Simulation summary

- Sn2Ge2C (No. 8): RPBE (remark: doubtful: it includes the strain energy of another functional's geometry) formation enthalpy 0.51 eV/atom
- ordered W0.5Mo0.5O3 (No. 123): DFT-PBEsol (remark: doubtful: it includes the strain energy of another functional's geometry) formation enthalpy -2.01 eV/atom
- ordered Ta0.5Nb0.5C (No. 25): SCAN formation enthalpy -0.20 eV/atom
- TaGaCa2O6 (No. 87): LAK (remark: doubtful: it includes the strain energy of another functional's geometry) formation enthalpy -3.09 eV/atom
- WMoSe6 (Amm2): DFT-PBE (remark: doubtful: it includes the strain energy of another functional's geometry) formation enthalpy -0.01 eV/atom
- CuMg2O3 (No. 71): DFT-PBEsol (remark: doubtful: it includes the strain energy of another functional's geometry) formation enthalpy -2.05 eV/atom
- ScY2Ba4SbSe10 (No. 8): DFT (LDA) (remark: doubtful: it includes the strain energy of another functional's geometry) formation enthalpy -1.72 eV/atom
- Li2As3 (No. 12): DFT-PBE formation enthalpy -0.28 eV/atom
- AsSbO4 (No. 52): SevenNet-0 (machine-learned potential) formation enthalpy -1.28 eV/atom
- NiCu (P-6m2): DFT-PBE (remark: doubtful: it includes the strain energy of another functional's geometry) formation enthalpy 0.09 eV/atom
- Sc2Se2Te (No. 119): SevenNet-0 (machine-learned potential) formation enthalpy -1.36 eV/atom
- SnHf3S8 (No. 121): DFT-PBEsol formation enthalpy -1.17 eV/atom
- ordered Si0.5Sn0.5 (No. 186): revTPSS (remark: doubtful: it includes the strain energy of another functional's geometry) formation enthalpy 0.17 eV/atom
- TbSeVO6 (P-31c): PBE+U formation enthalpy -2.36 eV/atom
- CuPS2 (Pnma): PBE+D3(BJ) formation enthalpy -0.19 eV/atom
- ordered Ga0.5Al0.5N (No. 10): DFT-PBE (remark: doubtful: it includes the strain energy of another functional's geometry) formation enthalpy -0.13 eV/atom